Computed values

Crystal; Case; Functional; Remark; Outward kinetic energy of escaped hydrogen (estimated, 3.683 eV recoil) [eV]; Outward kinetic energy of escaped hydrogen (estimated, 5.173 eV recoil) [eV]
HCl/Si(100) at a coverage of 0.8 HCl per nm² (starting from the clean p(2×2) buckled-dimer surface); recoil ejection of H from the surface, PKA: H with 1 H–Si bond to the surface, depth from topmost atom: 0.49 Å, direction: outward normal, cell: 1.18 nm², temperature: 0 K; r2SCAN molecular dynamics; not checked against measurements; 0.09; 1.63